Simulation summary

According to rVV10, tin lead bromide (SnPbBr4) [P2/m] (sheared by +5.4% between the [010] and [001] axes) has an electron effective mass of 0.37 m0.
At the PET-OMat-S (machine-learned potential) level, Lu3NTe3 [P-62m] shows an E_form of -1.3 eV atom⁻¹.
At the GGA-PBEsol level, ZnMgPI [P3m1] shows a volume per atom of 28 Å3/atom.
At the PET-OMat-S (machine-learned potential) level, SnTiCaSrO6 [I-4] (under biaxial strain of -0.5% in the (100) plane) shows a volume per atom of 13 Å3/atom.
At the GGA-PBE level, zinc copper rhodium oxide (ZnCuRh4O8) [F-43m] shows a D(E) averaged from about 0.4 eV below to about 0.4 eV above EF of 0.393 states/eV per atom.
At the PET-OMat-S+D3(BJ) (machine-learned potential) level, a two-dimensional crystal of lead zinc selenide (PbZnSe2) (under an in-plane biaxial strain of +4.5%) shows an E_strain of 31.07 meV per atom and a mean normal membrane stress (tension positive) of 2.867 N/m.
According to GGA-PBE, lanthanum lutetium aluminum oxide (LaLuAl2O6) [I-42m] (under biaxial strain of +2% in the (001) plane) has an E_strain of 7.481 meV per atom and a mean in-plane normal stress in the tension-positive convention of 5.399 GPa.
According to rev-vdW-DF2, Ge4S2SeTe [Pm] (under biaxial strain of -1% in the (001) plane) has a volume per atom of 23 Å3/atom.
According to WC, the Pd-Ru-Co-Pt compound PdRuCo4Pt2 [P2/m] has a magnetic moment of 1.0 μ_B/atom.
At the r²SCAN level, indium gallium aluminum phosphide (InGaAlP3) [Imm2] (under biaxial strain of +2% in the (001) plane) shows a hole eff. mass (directional harmonic avg.) of 0.270 m0.
According to LDA, a two-dimensional crystal of indium monosulfide (under an in-plane biaxial strain of -1%) has a valence band maximum below the vacuum level of 5.9 eV.
According to SevenNet-l3i5 (machine-learned potential), PZT 50/50 [Pmm2] (Pm starting geometry) has an E_form of -2.4 eV atom⁻¹.